Computed values

Calculations on RbCl2F (P4/mmm) (+0.5% uniaxial strain along [100]) with DFT-PBEsol yield an energy difference ΔE with respect to the unstrained lattice of 0.049 meV atom⁻¹ and an axial stress under uniaxial loading (tensile positive) of 0.118 GPa. With rVV10, we obtain for Zr2TaTe6 (P-3m1, #164) a density of states N(E) averaged over approximately EF ± 0.2 eV of 0.492 states/eV per atom.